Calculated properties

Compound  Space group  Theory  Result
AuPO₄  C2/c  DFT-r2SCAN  atomic volume 14.2 Å³/atom
Zn₂Sn₂AsP₃  C2  phonons at Γ and the response to a field (r²SCAN)  static permittivity entered in the AMSET transport calculation 13.5; effective energy of the polar optical phonons 38 meV